{"formula": "fluorite-type PtIn2", "case": "platinum-site silicon (Si_Pt), 12.5% Si-doped", "xc": "vdW-DF3-opt1", "DOS within ~0.4 eV of EF [states/eV per atom]": 0.378}
{"formula": "rhombohedral CdZnIn4O8", "sg": "R3m", "case": "neutral zinc vacancy (V_Zn), 56 atoms per supercell, pure elements as reference", "xc": "DFT-LDA", "remark": "doubtful: it includes the strain energy of another functional's geometry", "defect formation enthalpy ΔHf [eV]": 5.69}
{"formula": "orthorhombic Ti2Cr2GaS8", "sg": "Imm2", "case": "sulfur-site phosphorus (P_S) (next to 2 Cr, 1 Ga and 1 Ti), on 1 of 16 sublattice sites", "xc": "PBEsol+DMFT", "largest long-lived d-shell local moment in the paramagnetic state [μB]": 3.019, "highest instantaneous on-site magnetic moment of the d electrons [μB]": 3.270}
{"formula": "monoclinic Ti2ZrMoTe8", "sg": "P2/m", "case": "2D form, 2L", "xc": "r2SCAN+rVV10", "remark": "not the ground state; doubtful", "spin polarisation in the vicinity of the Fermi level [%]": 36.57}
{"formula": "monoclinic Fe2CoPt3", "sg": "P2/m", "xc": "GGA-PBEsol", "longitudinal wave speed cL in a polycrystal [km/s]": 4.922, "S-wave velocity of the polycrystalline material [km/s]": 2.642, "θD from elastic constants [K]": 370.8}
{"formula": "triclinic Cu2HfS2Se", "sg": "P-1", "xc": "HSE", "computed largest energy gap near the Fermi level [eV]": 1.530, "computed energy gap between occupied and unoccupied states [eV]": 1.530}
{"formula": "triclinic Ba6PN2", "sg": "P-1", "xc": "r²SCAN", "lattice parameter a [Å]": 4.233, "unit-cell parameter b [Å]": 9.654, "unit-cell parameter c [Å]": 9.727}
{"formula": "orthorhombic Sc4GaN5(010) surface", "sg": "Immm", "case": "d_slab = 4.5 Å", "xc": "HSE", "electron affinity (EA) [eV]": 2.15}
{"formula": "AgGePS", "sg": "R3m", "xc": "GGA-PBEsol", "DOS within ~0.4 eV of EF [states/eV per atom]": 0.127}
{"formula": "SrLa2O4", "sg": "Fd-3m", "case": "P substituting for O, 1 in 16", "xc": "HISS", "computed energy gap between occupied and unoccupied states [eV]": 1.749, "net magnetic moment of the simulation cell (spin only) [μB]": 1, "highest spin magnetic moment among all atomic sites [μB]": 0.608}
{"formula": "tetragonal Hf4ZrC2N3(110) surface", "sg": "I4mm", "case": "d_slab = 4.6 Å", "xc": "HSE", "DOS within ~0.2 eV of EF [states/eV per atom]": 0.321}
{"formula": "orthorhombic Ba2Ag(010) surface", "sg": "Pnma", "case": "d_slab = 7.1 Å", "xc": "GGA-PBEsol", "specific surface energy [J m-2]": 0.45}
{"formula": "NaBaTa2O6", "sg": "C2/m", "case": "N substituting for O (site 2 of 2), 1 in 18", "xc": "HSE", "ΔE_sub [eV]": 2.56}
{"formula": "hexagonal V3Mo5N8", "sg": "P-6m2", "case": "vanadium-site titanium (Ti_V) (site 1 of 2), 16.7% Ti-doped", "xc": "r²SCAN", "spin polarisation in the vicinity of the Fermi level [%]": -5.59, "net magnetic moment of the simulation cell (spin only) [μB]": 2.899, "highest spin magnetic moment among all atomic sites [μB]": 0.658}
{"formula": "ScSe5", "sg": "Cmcm", "case": "sheet, 1 layer", "xc": "r2SCAN+D3(BJ)", "formation energy from the elements [eV/atom]": -0.63}
{"formula": "monoclinic TaMo2S6", "sg": "Cm", "xc": "OFR2", "computed bandgap [eV]": 0.00}
{"formula": "monoclinic Ga5Al7(100) surface", "sg": "C2/m", "case": "d_slab = 13.1 Å", "xc": "GGA-PBEsol", "remark": "doubtful", "DOS within ~0.2 eV of EF [states/eV per atom]": 0.362}
{"formula": "TiMo2Al2", "sg": "P4/mbm", "xc": "GGA-PBEsol", "DOS within ~0.4 eV of EF [states/eV per atom]": 0.438}
{"formula": "tetragonal CdSnSb2(110) surface", "sg": "I-42d", "case": "d_slab = 9.2 Å", "xc": "HISS+SOC", "electron affinity (EA) [eV]": 4.29}
{"formula": "Y2Sc4Ge3O2", "sg": "I4/mmm", "case": "neutral O vacancy, 33-atom cell, from the pure elements", "xc": "r²SCAN", "defect formation enthalpy ΔHf [eV]": 6.95}
{"formula": "orthorhombic Zn3V2O8", "sg": "Cmce", "case": "zinc-site iron (Fe_Zn) (site 1 of 2), on 1 of 6 sublattice sites", "xc": "HSE", "lattice parameter a [Å]": 6.115, "unit-cell parameter b [Å]": 11.55, "unit-cell parameter c [Å]": 8.273, "doped-site bond distance d_avg, averaged over the 6 nearest neighbours [Å]": 2.125, "ΔV/V (per-atom volumes) [%]": 0.444}
{"formula": "tetragonal WRh2(001) surface", "sg": "I4_1/amd", "case": "d_slab = 11.5 Å", "xc": "r2SCAN+SOC", "specific surface energy [J m-2]": 3.34}
{"formula": "CuGeO3", "sg": "C2/m", "xc": "MACE-MPA-0+D3(BJ) (machine-learned potential)", "remark": "not the ground state", "formation energy from the elements [eV/atom]": -1.30}
{"formula": "tetragonal Hf2Si", "sg": "I4/mcm", "case": "hafnium-site copper (Cu_Hf), 25% Cu-doped", "xc": "r²SCAN", "DOS within ~0.4 eV of EF [states/eV per atom]": 0.654}